Relaxed structures from a DFT study of the aqueous cleavage of the Si-Ge bond of SiH(OH)2-GeH3 (a cluster model of SiGe) by water (helped by H3PO4); 3 further explicit waters

They can include metastable forms and fragments. Learned potentials proposed many of the starting structures.

The reactants' complex (1 Ge, 17 H, 10 O, 1 P and 1 Si atoms, singlet), relaxed in B3LYP-D4 in a continuum of water:
30
pbc="F F F"
O 1.753 -0.594 0.493
Si 2.075 -0.258 -1.105
O 0.861 -0.866 -2.061
Ge 2.209 2.121 -1.26
O -0.512 2.973 1.671
O -1.406 0.183 -1.095
P -1.757 -0.279 0.278
O -3.074 0.287 0.876
O -0.639 0.122 1.333
O -1.986 -1.828 0.378
O 1.589 -3.165 1.11
O -3.164 2.829 1.098
O -0.225 -3.214 -0.984
H 0.301 -0.127 1.06
H 3.298 -0.976 -1.532
H -0.027 -0.459 -1.867
H 2.787 2.546 -2.625
H 0.807 2.748 -1.119
H 3.112 2.697 -0.15
H 0.969 -3.403 0.382
H 0.008 3.308 0.923
H 0.202 -2.538 -1.557
H -3.142 1.314 0.969
H -0.428 2 1.609
H 1.777 -1.56 0.771
H 2.388 -3.689 0.948
H -3.684 3.118 1.864
H -2.217 3.027 1.327
H -0.531 -3.924 -1.57
H -1.345 -2.393 -0.165

The products' complex (1 Ge, 17 H, 10 O, 1 P and 1 Si atoms, singlet), relaxed in B3LYP-D4 in a continuum of water:
30
pbc="F F F"
O -1.085 0.391 2.065
Si 0.197 1.365 1.773
O 1.506 0.357 1.592
Ge -4.088 1.426 0.235
O 1.856 -0.367 -2.236
O 0.8 -2.557 -1.362
P 0.077 -2.437 0.015
O -0.365 -3.94 0.215
O 1.14 -2.173 1.139
O -1.041 -1.449 0.048
O 0.037 2.304 0.445
O -0.645 0.772 -1.662
O 3.358 0.863 -0.299
H -1.216 -0.333 1.404
H 0.362 2.254 2.931
H 2.222 0.613 0.951
H -5.417 1.82 -0.436
H -4.301 1.325 1.755
H -3.028 2.495 -0.068
H 2.47 0.063 -1.589
H 2.336 -0.427 -3.076
H 1.241 -1.707 -1.716
H -0.904 -4.105 1.009
H 1.299 -1.194 1.356
H 0.217 0.477 -2.025
H -3.627 0.066 -0.312
H -0.948 -0.011 -1.154
H -0.212 1.828 -0.396
H 4.23 0.479 -0.112
H 3.528 1.801 -0.488

An intermediate (1 Ge, 17 H, 10 O, 1 P and 1 Si atoms, singlet), relaxed in B3LYP-D4 in a continuum of water:
30
pbc="F F F"
O 0.116 -1.017 -0.882
Si 1.605 0.253 -0.959
O 2.113 -0.572 0.428
Ge 3.568 1.755 -1.149
O 0.436 1.468 -0.772
O -1.202 0.456 2.761
P -0.78 -0.981 2.581
O -1.24 -1.65 1.307
O -1.307 -1.748 3.879
O 0.8 -1.141 2.706
O -1.799 1.558 0.574
O -3.174 -0.436 -0.23
O -1.868 -0.751 -2.693
H -0.379 -1.232 -0.036
H 1.774 -0.325 -2.315
H 2.96 -0.269 0.787
H 3.46 2.702 -2.382
H 3.889 2.708 0.04
H 4.895 0.976 -1.387
H 1.281 -0.956 1.849
H 0.783 2.373 -0.751
H -0.948 1.519 0.027
H -2.611 -1.019 0.335
H -1.116 -2.701 3.892
H -1.547 1.168 1.51
H -2.424 0.836 0.177
H -2.86 -0.605 -1.145
H -0.567 -0.913 -1.595
H -2.012 -1.496 -3.299
H -1.848 0.039 -3.257

An intermediate (1 Ge, 17 H, 10 O, 1 P and 1 Si atoms, singlet), relaxed in B3LYP-D4 in a continuum of water:
30
pbc="F F F"
O 0.245 -0.973 -1.066
Si 1.717 0.325 -1.051
O 2.181 -0.529 0.342
Ge 3.672 1.852 -1.109
O 0.527 1.509 -0.885
O -1.288 0.399 2.628
P -0.734 -1.034 2.418
O -1.167 -1.669 1.135
O -1.235 -1.76 3.728
O 0.832 -1.032 2.555
O -1.835 1.588 0.493
O -3.197 -0.643 -0.41
O -1.767 -0.554 -2.733
H -0.254 -1.209 -0.238
H 1.961 -0.229 -2.405
H 3.032 -0.251 0.714
H 3.674 2.746 -2.385
H 3.848 2.861 0.065
H 5.036 1.102 -1.173
H 1.331 -0.861 1.694
H 0.858 2.417 -0.817
H -1.007 1.541 -0.048
H -4.101 -0.914 -0.191
H -0.923 -2.675 3.842
H -1.515 0.928 1.739
H -2.451 0.943 0.075
H -2.599 -1.135 0.201
H -0.454 -0.82 -1.77
H -2.44 -0.632 -2.014
H -1.947 -1.291 -3.336

An intermediate (1 Ge, 17 H, 10 O, 1 P and 1 Si atoms, singlet), relaxed in B3LYP-D4 in a continuum of water:
30
pbc="F F F"
O -0.931 -1.198 -2.456
Si 0.325 -0.152 -2.633
O 1.347 -0.57 -1.43
Ge 3.573 1.374 -0.113
O -0.299 1.365 -2.391
O 0.126 1.09 1.577
P 0.488 -0.28 2.056
O 0.484 -1.349 0.908
O -0.427 -0.886 3.155
O 1.892 -0.28 2.775
O -1.658 1.58 -0.108
O -2.754 -0.749 -0.326
O -2.658 -1.728 2.263
H 0.81 -1.051 0.002
H 0.94 -0.226 -3.966
H 2.094 0.071 -1.131
H 3.357 2.94 0.091
H 3.679 1.067 1.468
H 5.153 1.459 -0.311
H 2.591 0.231 2.292
H 0.223 2.148 -2.631
H -1.175 1.629 -0.986
H -2.153 -1.077 -1.033
H -1.338 -1.241 2.814
H -0.921 1.397 0.613
H -2.201 0.717 -0.159
H -3.647 -0.78 -0.704
H -1.529 -1.344 -3.207
H -2.691 -2.698 2.257
H -2.702 -1.457 1.314

An intermediate (1 Ge, 17 H, 10 O, 1 P and 1 Si atoms, singlet), relaxed in B3LYP-D4 in a continuum of water:
30
pbc="F F F"
O 2.255 -0.341 -0.756
Si 0.911 -0.444 -1.819
O -0.366 -1.493 -1.334
Ge 0.757 0.884 -3.842
O 0.151 0.879 -0.818
O -1.102 0.507 1.358
P -0.759 -0.792 2.158
O 0.58 -0.744 2.824
O -1.868 -0.972 3.24
O -0.914 -2.001 1.162
O -4.302 -1.304 2.423
O 2.416 0.553 1.613
O 1.461 2.76 0.701
H 2.938 -0.997 -0.962
H 1.598 -1.571 -2.616
H -0.284 -2.369 -1.742
H -0.068 2.201 -3.822
H 0.185 0.035 -5.01
H 2.183 1.289 -4.307
H -0.707 -1.803 0.185
H -0.528 1.348 -1.325
H -0.571 0.646 0.474
H 1.694 0.051 2.148
H -2.819 -1.094 2.897
H -4.721 -0.459 2.189
H -4.33 -1.827 1.605
H 2.07 1.498 1.441
H 2.391 0.142 0.665
H 0.779 3.209 1.224
H 0.967 2.207 0.045
